Simulation summary

| Compound | Space group | System | Method | Remark | Result | expt. |
|---|---|---|---|---|---|---|
| intermetallic Sc4RuAg3 | P4/mmm | - | r2SCAN+SOC | - | density of states within about 0.4 eV of the Fermi energy 0.711 states/eV per atom | - |
| intermetallic Zr3RuFe2 | P4/mmm | (101)-oriented surface, 9.0 Å slab | HISS | doubtful: it includes the strain energy of another functional's geometry | surface formation energy 2.17 J m⁻² | - |
| intermetallic Ba2IrPdIn4 | Amm2 | (010)-oriented surface, 4.5 Å slab | DFT (LDA) | doubtful: it includes the strain energy of another functional's geometry | surface formation energy 1.03 J m⁻² | - |
| intermetallic Nb8MoRh7 | I4mm | intermediate pair configuration | DFT-PBEsol | doubtful | pairwise interaction energy ΔE_int (positive = repulsive) -0.347 eV | - |
| thallium cobalt bismuth chloride (TlCoBiCl6) | P312 | (11-20)-oriented surface, 6.7 Å slab | DFT-PBEsol | - | surface formation energy 0.05 J m⁻² | - |
| As2 La2 O2 Pd1 Zn1 | P-4m2 | S_As, 1-in-8 replacement | DFT-PBEsol | - | substitution energy E_sub -0.95 eV | - |
| niobium telluride (Nb5Te4) | I4/m | (101)-oriented surface, 6.8 Å slab | DFT (LDA) | doubtful: it includes the strain energy of another functional's geometry | surface formation energy 1.29 J m⁻² | - |
| intermetallic TiVAl2 | - | (100) thin film, thickness ≈ 8 Å, indexed as {110} in the underlying tetragonal cell | DFT-PBEsol | - | WF 4.26 eV | - |
| RhAl8 | I4/mmm | (110) surface, 11.9 Å film | PBEsol+DMFT | - | calculated VBM–CBM gap 0.00 eV | - |
| intermetallic FePtCo2Mn8 | Pm | - | DFT-PBEsol | doubtful | density of states within about 0.4 eV of the Fermi energy 1.185 states/eV per atom; DOS spin polarization near EF 8.23 %; max. atomic spin moment ms 1.936 μB; E_mix (ref. FeCoMn4 and PtCoMn4, both P21/m) 11.61 meV/atom | - |
| intermetallic YAgSn | P6_3mc | (10-10)-oriented surface, 8.1 Å slab | DFT (r2SCAN) | - | WF 4.47 eV | - |
| GdOs2Si2 | I4/mmm | (100) surface, 4.1 Å film | PET-OMat-S (machine-learned potential) | - | surface formation energy 2.90 J m⁻² | - |
| Nb | P6_3/mmc | (10-10)-oriented surface, 14.1 Å slab | EAM (force field) | - | surface formation energy 1.64 J m⁻² | Nb (Im-3m): mean surface energy = 2.1 J/m² (high temperature, printed temperature unit doubtful) |
| Ta2PtAl3 | R-3m | - | rev-vdW-DF2 | - | density of states within about 0.4 eV of the Fermi energy 0.478 states/eV per atom | - |
| lanthanum palladium gold arsenide (La2Pd3AuAs4) | P-4m2 | neutral V_As (site 3 of 3), periodic cell with 30 atoms | HSE12s | - | density of states within about 0.4 eV of the Fermi energy 0.316 states/eV per atom | - |
| FePd9Ag2 | P4/mmm | neutral Fe-on-Ag antisite, 24-atom cell | DFT (r2SCAN) | - | density of states within about 0.4 eV of the Fermi energy 0.808 states/eV per atom; DOS spin polarization near EF -32.87 %; total spin moment ms of the cell 15.21 μB; max. atomic spin moment ms 3.611 μB | - |
| Ta2NbIn2S6 | C2 | Cl substituting for S, 1 in 18 | DFT (r2SCAN) | - | density of states within about 0.4 eV of the Fermi energy 0.203 states/eV per atom | - |
| yttrium silver selenide (YAgSe2) | P-3m1 | (10-10)-oriented surface, 13.9 Å slab | DFT-PBEsol | - | conduction band minimum below the vacuum level 4.32 eV | - |
| intermetallic FePd5 | Cmmm | (010)-oriented surface, 17.2 Å slab | hybrid DFT (HSE06) | - | WF 4.76 eV | - |
| In7P3As4 | R3 | Ge substituting for As (site 2 of 2), 1 in 8 | hybrid DFT (HSE06) | doubtful: it includes the strain energy of another functional's geometry | substitution energy E_sub 1.84 eV | - |
| intermetallic Ti4AgAu5 | Cmmm | - | N12 | doubtful: it includes the strain energy of another functional's geometry | formation enthalpy -0.25 eV/atom | - |
| As1 Ga2 In1 N2 | P3m1 | neutral V_As, periodic cell with 24 atoms | DFT (r2SCAN) | - | density of states within about 0.4 eV of the Fermi energy 0.180 states/eV per atom | - |
| ordered Mg0.5Cd0.25Zn0.25O | I-42m | (100)-oriented surface, 11.8 Å slab | r2SCAN+D3(BJ)-ATM | - | conduction band minimum below the vacuum level 5.95 eV | - |
| Mo2 Se3 Te3 W1 | - | neutral Te_Se (next to 3 Mo) in a sheet, periodic cell with 27 atoms | r2SCAN+rVV10 | doubtful | ionization potential 5.06 eV | - |